Computed values

compound  case  method  remark  surface energy [J/m²]
α-LiBi  (110) surface, 7.1 Å thick film  DFT-PBE  doubtful: it includes the strain energy of another functional's geometry  0.4